DFT results

Crystal & Space group & System & Functional & Surface energy γ [J m⁻²] \\
\hline
Ag$_5$Al$_3$ & R3m, no. 160 & (11$\bar{2}$0) face, 5.8 Å slab & r2SCAN & 1.00 \\